According to HSE06, CsRb2Ag3AsP [R3m] has an E<sub>f</sub> of -0.39 eV per atom.